formula & space group & theory & result \\
\hline
orthorhombic PdCu$_6$Ge$_2$ & Immm, no. 71 & r2SCAN & mean Bader basin volume (Pd) 16.3 Å³; mean Bader basin volume (Cu) 11.9 Å³; mean Bader basin volume (Ge) 15.8 Å³ \\
tetragonal AcOAt & P4/nmm, no. 129 & r²SCAN+rVV10 & mean electron mass 0.30 m_e \\
monoclinic MgZn$_2$(AsO$_4$)$_2$ & P2$_1$/c, no. 14 & r2SCAN & electrons per atom (filled shells, O 2p) 5.1; band centre from the valence band top (filled shells, O 2p) -2.48 eV \\
triclinic Ti$_4$Ta$_2$Nb$_2$W & P$\bar{1}$, no. 2 & r2SCAN & reflectance (450 nm) 49 %; reflectance (550 nm) 47 %; reflectance (633 nm) 55 %; reflectance (650 nm) 58 % \\
monoclinic La$_3$NiZn & C2/m, no. 12 & r2SCAN & states at the Fermi level 0.78 per eV per atom \\
monoclinic NiAuZn & P2$_1$/m, no. 11 & r2SCAN & states at the Fermi level 0.42 per eV per atom \\
trigonal Sr$_7$Al$_{13}$ & P$\bar{3}$m1, no. 164 & r2SCAN & colour CIELAB (L*) 80; colour CIELAB (a*) -3; colour CIELAB (b*) -2; colour CIELAB (C*) 3 \\
tetragonal TiPt$_{12}$Zn$_3$ & P4/mmm, no. 123 & r2SCAN & resistivity times mean free path along worst axis 16.3 ×10⁻¹⁶ Ω m² \\